{"compound": "Al2MnCr(110) slab", "space_group": "P4mm", "system": "10.2 Å slab", "method": "DFT-r2SCAN", "surface energy per unit area [J m⁻²]": 2.05}
{"compound": "Zr4HfC4(100) slab", "space_group": "I4/m", "system": "11.1 Å slab", "method": "DFT-HSE06", "remark": "doubtful: it includes the strain energy of another functional's geometry", "surface energy per unit area [J m⁻²]": 2.35}
{"compound": "In2MgSr3(110) slab", "space_group": "P4/mmm", "system": "5.7 Å slab", "method": "PET-OMat-S (machine-learned potential)", "surface energy per unit area [J m⁻²]": 0.38}
{"compound": "cesium bromodiiodide(010) slab", "space_group": "Pnma", "system": "13.1 Å slab", "method": "r2SCAN+D4", "surface energy per unit area [J m⁻²]": 0.11}
{"compound": "rhodium(001) slab", "system": "13.2 Å slab", "method": "DFT-PBEsol", "surface energy per unit area [J m⁻²]": 2.75}
{"compound": "CoHfSi2(001) slab", "space_group": "Cmcm", "system": "3.9 Å slab", "method": "PET-OMat-S (machine-learned potential)", "surface energy per unit area [J m⁻²]": 1.51}
{"compound": "AlW4Ta5(101) slab", "space_group": "P4/mmm", "system": "9.6 Å slab", "method": "DFT-PBEsol", "surface energy per unit area [J m⁻²]": 3.46}
{"compound": "Rh5Ti(100) slab", "space_group": "Cmmm", "system": "3.8 Å slab", "method": "vdW-DF3-opt1", "remark": "doubtful: it includes the strain energy of another functional's geometry", "surface energy per unit area [J m⁻²]": 2.83}
{"compound": "LaTlSSe", "space_group": "R3m", "system": "(11-20) surface, 8.6 Å film", "method": "DFT-HSE06", "surface energy per unit area [J m⁻²]": 0.54}
{"compound": "Sc6SeS5(010) slab", "space_group": "C2/m", "system": "11.0 Å slab", "method": "DFT-PBEsol", "surface energy per unit area [J m⁻²]": 1.17}
{"compound": "Sn3IrCa3(001) slab", "space_group": "C2/m", "system": "14.3 Å slab", "method": "DFT-PBEsol", "surface energy per unit area [J m⁻²]": 0.79}
{"compound": "AgCu2Al", "space_group": "Pmmn", "system": "(100) surface, 8.6 Å film", "method": "PET-OMat-S (machine-learned potential)", "surface energy per unit area [J m⁻²]": 1.16}
{"compound": "AlInV4C2(11-20) slab", "space_group": "P-6m2", "system": "4.4 Å slab", "method": "DFT-PBEsol", "surface energy per unit area [J m⁻²]": 2.65}
{"compound": "NiMg2O3(11-20) slab", "space_group": "P-3m1", "system": "6.0 Å slab", "method": "DFT-r2SCAN", "surface energy per unit area [J m⁻²]": 2.32}
{"compound": "Ga2Co(010) slab", "space_group": "Fddd", "system": "4.3 Å slab", "method": "DFT-r2SCAN", "surface energy per unit area [J m⁻²]": 1.45}
{"compound": "GaIn2As3(100) slab", "space_group": "Cmc2_1", "system": "8.2 Å slab", "method": "rev-vdW-DF2", "remark": "doubtful: it includes the strain energy of another functional's geometry", "surface energy per unit area [J m⁻²]": 0.54}
{"compound": "Ni2PdFe2Mn(110) slab", "space_group": "P4mm", "system": "3.7 Å slab", "method": "DFT-PBEsol", "surface energy per unit area [J m⁻²]": 2.25}
{"compound": "Ni3Ru5(11-20) slab", "space_group": "P3m1", "system": "4.0 Å slab", "method": "SevenNet-l3i5 (machine-learned potential)", "surface energy per unit area [J m⁻²]": 2.35}
{"compound": "HfCu2Sr2Se5(010) slab", "space_group": "C2/m", "system": "4.0 Å slab", "method": "DFT-r2SCAN", "surface energy per unit area [J m⁻²]": 0.43}
{"compound": "wolframite indium niobate(010) slab", "system": "5.8 Å slab", "method": "DFT-r2SCAN", "surface energy per unit area [J m⁻²]": 0.87}
{"compound": "In3Ag7(100) slab", "space_group": "C2/m", "system": "14.6 Å slab", "method": "DFT-PBEsol", "surface energy per unit area [J m⁻²]": 0.92}
{"compound": "Ti2ZrHfAs2(100) slab", "space_group": "I4mm", "system": "7.5 Å slab", "method": "HISS", "remark": "doubtful: it includes the strain energy of another functional's geometry", "surface energy per unit area [J m⁻²]": 2.17}
{"compound": "ReCs2FBr5(100) slab", "space_group": "I4mm", "system": "3.7 Å slab", "method": "DFT-PBEsol", "remark": "not the ground state", "surface energy per unit area [J m⁻²]": 0.11}
{"compound": "rubidium permanganate(001) slab", "space_group": "Pnma", "system": "3.8 Å slab", "method": "DFT-PBEsol", "surface energy per unit area [J m⁻²]": 0.10}
{"compound": "PdV5(110) slab", "space_group": "C2/m", "system": "11.4 Å slab", "method": "MEAM (force field)", "surface energy per unit area [J m⁻²]": 2.48}
{"compound": "RbSb2Se4(110) slab", "space_group": "P-1", "system": "10.6 Å slab", "method": "DFT-HSE06", "surface energy per unit area [J m⁻²]": 0.14}
{"compound": "Pb6MgS7(001) slab", "space_group": "C2/m", "system": "9.1 Å slab", "method": "DFT (LDA)", "remark": "doubtful: it includes the strain energy of another functional's geometry", "surface energy per unit area [J m⁻²]": 0.36}
{"compound": "NiTi", "space_group": "Pnma", "system": "(010) surface, 8.1 Å film", "method": "PET-OMat-S (machine-learned potential)", "surface energy per unit area [J m⁻²]": 2.10}
{"compound": "PbSnSe2", "space_group": "P4/nmm", "system": "(100) surface, 6.5 Å film", "method": "DFT-r2SCAN", "surface energy per unit area [J m⁻²]": 0.40}
{"compound": "Nb3AsP2(010) slab", "space_group": "Fdd2", "system": "3.6 Å slab", "method": "DFT-HSE06", "remark": "doubtful: it includes the strain energy of another functional's geometry", "surface energy per unit area [J m⁻²]": 2.15}
{"compound": "Sr2CN2F2", "space_group": "P-3m1", "system": "(11-20) surface, 6.0 Å film", "method": "r2SCAN+D4", "surface energy per unit area [J m⁻²]": 0.69}
{"compound": "Ga5YLa4(101) slab", "space_group": "P4/mmm", "system": "7.2 Å slab", "method": "DFT-PBEsol", "surface energy per unit area [J m⁻²]": 1.14}